Calculated properties

Within DFT-r2SCAN, Ca3Cu9Al2 (Immm) is found to have an orbital-resolved DOS at E$_F$ for Ca 3d (eV⁻¹ per Ca atom) of 0.35, an orbital-resolved DOS at E$_F$ for Cu 3d (eV⁻¹ per Cu atom) of 0.096 and an orbital-resolved DOS at E$_F$ for Al 3p (eV⁻¹ per Al atom) of 0.80.